Simulation summary

| formula | space group | system | functional | remark | surface energy σ [J/m^2] |
|---|---|---|---|---|---|
| Lu2CoGa4Ge2 | #139 | (001) surface, spin-unpolarized | r2SCAN | - | 0.99 |
| CdBeTe2 | I-42d | (102) surface | r2SCAN+rVV10 | - | 0.45 |
| Ca4Mg3 | #148 | (02-21) surface | r2SCAN | - | 0.62 |
| NaHf2N3 | #63 | (001) surface | r2SCAN | - | 1.02 |
| Hf14ZrWO32 | #1 | (10-2) surface | r2SCAN | - | 1.58 |
| Sr3MnN3 | #176 | (0001) surface | r2SCAN | - | 0.67 |
| Sm2Pd5Cu5 | #65 | (201) surface | r2SCAN | - | 1.50 |
| Sr2RuNbO6 | #87 | (110) surface | r2SCAN | - | 1.31 |
| orthorhombic perovskite LaGaO3 | - | (121) surface | r2SCAN | - | 1.24 |
| Rb3PS4 | #62 | (010) surface | r2SCAN+rVV10 | - | 0.31 |
| BiTeO4 | #9 | (31-2) surface | r2SCAN | may be polar | 0.76 |
| Ni7Sn | #187 | (11-20) surface | r2SCAN | - | 1.77 |